DFT results

| crystal | functional | F–Si bond distance in the adsorbate [Å] | Si–H bond distance in the adsorbate [Å] |
|---|---|---|---|
| SiHF₃ on the Si-terminated ZrSi₂(021) surface (axes c < a < b) | rev-vdW-DF2 | 1.59 | 1.47 |